Calculated properties

DFT-r2SCAN run on Ni4Co2Fe in No. 160 finished: DOS near EF (about ±0.4 eV) = 0.940 states/eV per atom, spin polarisation near the Fermi level = -71.04 %, largest on-site spin moment = 2.880 μB